First-principles data

We ran DFT-r2SCAN on Fe2P-type Mn₂P in P6̄2m, #189 (remark: the magnetic order is undecided) and found that its maximum on-site magnetic moment is 3.47 μB, its saturation magnetic polarisation J_s is 1.29 T, its modulus of the electron spin polarization P(E_F) is 33 % and its energy gain of the FM state over the most stable alternative spin configuration is -26 meV per magnetic atom. In the lab, Mn2P (P-62m) shows an ordered moment of 0.02 μB (hexagonal, for Mn, 4.2 K, Mn I site).
We ran DFT-HSE06 on LaBiTe3 in C2/m and found that its computed direct band gap is 1.16 eV.
When the Lu-Y-Hg compound Lu₂YHg₃ in P3̄m1, #164 is calculated with DFT-r2SCAN, the ρ is 11.86 g/cm^3, the signed distance to the hull of all other phases (positive above) is 1 meV per atom, the atomization energy per atom is 2.90 eV/atom and the DOS at E_F is 0.57 per eV per atom.
When Zn₂AlGe₂As₅ in C2, #5 is calculated with DFT-r2SCAN, the ρ is 4.97 g/cm^3, the signed distance to the hull of all other phases (positive above) is 16 meV per atom and the atomization energy per atom is 3.16 eV/atom.
We ran r²SCAN+U+rVV10 on MnWI₅ (manganese tungsten iodide) in Ama2, #40 and found that its ρ is 5.25 g/cm^3 and its signed distance to the hull of all other phases (positive above) is -21 meV per atom.
We ran r²SCAN+rVV10 on LiVO₃ (lithium vanadium oxide) in Pnma, #62 and found that its bulk modulus is 62 GPa.
When KN₂(NH₂) in Cmme, #67 (start: HSE06) is calculated with derived from G0W0@HSE06, the E_g(G0W0) − E_g(HSE06) is 2.98 eV.
When half-Heusler ScNiBi in F-43m is calculated with DFT-r2SCAN, the atomic volume is 20 Å³/atom.
When NaOH·3H₂O in Cm, #8 is calculated with DFT-r2SCAN, the atomic volume is 8 Å³/atom.
We ran DFT-PBE on CoMnO4H in P2/m and found that its bulk modulus is 216 GPa.
When wurtzite-stannite Cu₂ZnGeS₄ is calculated with r²SCAN+rVV10, the net spin moment is 0.0 μB per atom.
We ran the learned potential PET-MAD, at its own relaxed structure and not DFT's on the Ti-Nb-Ru compound Ti₂NbRu in P4/mmm, #123 and found that its equilibrium volume predicted by a machine-learned interatomic potential is 16.12 Å³/atom, its MLFF-predicted E_form after MLFF relaxation is -0.431 eV/atom and its ML-potential decomposition energy (negative if stable, all structures relaxed with the same potential) is 25 meV per atom.
We ran G0W0 with spin-orbit coupling on BiAs₂Te₃I₃ in P31m, #157 and found that its computed E_gap is 1.0 eV.
We ran DFT-r2SCAN on Lu3Mg3In3H2 in P-62m (no spin) and found that its ρ is 7.09 g/cm^3, its atomization energy per atom is 3.03 eV/atom and its DOS at E_F is 0.481 per eV per atom.
When LaAuSb₂ (lanthanum gold antimonide) in P4/nmm, #129 is calculated with DFT-r2SCAN, the shear modulus μ is 27 GPa and the elastic modulus is 71 GPa.
We ran r²SCAN+rVV10 on LiTiP₂Se₆ in R3, #146 (remark: the magnetic order is undecided) and found that its net spin moment is 0.1 μB per atom.
We ran r²SCAN+rVV10 on Ti₂OCl in P3̄m1, #164 and found that its formation enthalpy is -2.0 eV/atom.
We ran DFT-r2SCAN on AgGaSiTe4 in I-4 and found that its atomic volume is 31 Å³/atom.
When ordered KBa₀.₅Sr₀.₅As in Pmc2₁, #26 is calculated with a fit to the RPA's screening (on r²SCAN's bands), the screening parameter μ is 1.12 Å⁻¹.
We ran DFT-r2SCAN on the Cu-Be compound Cu₂Be in P4₁22, #91 (nonmagnetic calculation) and found that its atomic volume is 10 Å³/atom.
When Ti2FeCo3Si2 in Pn-3m is calculated with DFT-r2SCAN, the maximum on-site magnetic moment is 1.04 μB, the saturation magnetic polarisation J_s is 0.38 T, the modulus of the electron spin polarization P(E_F) is 100 % and the energy gain of the FM state over the most stable alternative spin configuration is 6 meV per magnetic atom.
We ran DFT-r2SCAN on TaPtSi in P-62m and found that its atomic volume is 15 Å³/atom.
When LiOsBrF5 in P4/n is calculated with DFT-r2SCAN, the formation enthalpy is -2.1 eV/atom.
When Mo₂FeB₂ (molybdenum iron boride) in P4/mbm, #127 is calculated with DFT-PBE, the ρ is 8.51 g/cm^3, the signed distance to the hull of all other phases (positive above) is 12 meV per atom, the atomization energy per atom is 6.46 eV/atom and the DOS at E_F is 0.54 per eV per atom. When Mo2FeB2 (P4/mbm) is measured, the density is 8.441 g/cm³.